| formula | case | functional | remark | result |
|---|---|---|---|---|
| Mo(NtBu)2(NMe2)2 adsorbed on dried amorphous SiO2, with strained, exposed Si and 1.4 free OH per nm² | coverage 0.34 per nm², intact | HSE06-D3//r2SCAN+rVV10 | the same calculation in r2SCAN+rVV10 missed its lab check; one small patch, and a learned potential made the glass; the surface is metastable, as it has a lower form | adsorption energy (negative if bound) -3.32 eV |
| HF on Ru(0001) with 11.8 preadsorbed O atoms per nm² | 1.02 nm² cell | r2SCAN+rVV10//rev-vdW-DF2 | the same calculation in rev-vdW-DF2 missed its lab check on clean surfaces | adsorption energy (negative if bound) -0.27 eV; change in adsorption energy from the clean surface (positive if weaker) 0.05 eV |
| HNMe2 adsorbed on Si(111), with one Cl on each top Si atom | coverage 0.87 per nm², intact | ωB97M-V//r2SCAN+rVV10 | not checked against measurements | adsorption energy (negative if bound) -0.28 eV |
| AsCl3 on hydroxylated α-Al2O3(0001) with 15.3 bridging OH per nm² | coverage 0.73 per nm², intact | ωB97M-V//r2SCAN+rVV10 | not checked against measurements | adsorption energy (negative if bound) -0.80 eV |